First-principles data

formula & space group & method & average volume per atom [A^3/atom] \\
\hline
Ra2MgF6 & I4/mmm & r2SCAN & 16 \\